| compound | space group | system | method | remark | defect–dislocation binding energy for q = 0, positive for attraction [eV] |
|---|---|---|---|---|---|
| zinc(II) oxide | No. 186 | Zn-site Hg at an a+c mixed threading dislocation (TMD), Burgers vector 1/3⟨11-23⟩, line along [0001], glide plane (1-100), lowest core structure found, one defect per 10.4 Å of line | DFT-r2SCAN | this method missed its lab check in Si; may not be converged with the cell's size | 0.82 |